First-principles data

LDA+SOC run on cubic PuRh₃ in Pm3̄m, #221, V_Pu⁰ defect, 32-atom simulation cell finished: density of states within about 0.4 eV of the Fermi level = 1.870 states/eV per atom, net spin moment of the cell = 18.81 μB, largest spin moment on one atom = 3.323 μB, largest orbital moment on one atom, in size = 2.755 μB
HSE06 run on tetragonal Ca₂PdZn₃Al₄ in P4̄m2, #115, Zn_Al⁰ defect (site 3 of 3), 30-atom simulation cell (remark: doubtful) finished: density of states within about 0.4 eV of the Fermi level = 0.399 states/eV per atom
TM run on trigonal PtSeTe in P3̄m1, #164 finished: density of states within about 0.4 eV of the Fermi level = 0.352 states/eV per atom
rev-vdW-DF2 run on hexagonal TiPdGe in P6̄2m, #189, Sb_Pd defect, Sb doping level: 16.7% finished: density of states within about 0.4 eV of the Fermi level = 0.747 states/eV per atom
r2SCAN run on orthorhombic WAs in Pnma, #62 finished: density of states within about 0.4 eV of the Fermi level = 0.484 states/eV per atom
SCAN run on rhombohedral Ni₂AuSn₄ in R3̄m, #166 finished: density of states within about 0.4 eV of the Fermi level = 0.352 states/eV per atom
HSE06 run on tetragonal Hf₂Si in I4/mcm, #140 finished: density of states within about 0.4 eV of the Fermi level = 0.301 states/eV per atom
optB86b-vdW run on Ni4InSn6 in I-42m finished: density of states within about 0.4 eV of the Fermi level = 0.522 states/eV per atom